crystal	symmetry	theory	remark	minimum nearest-neighbour distance for Pb [Å]
rhombohedral Pb2HfTiO6	R3m, No. 160	DFT (r2SCAN)	doubtful	2.478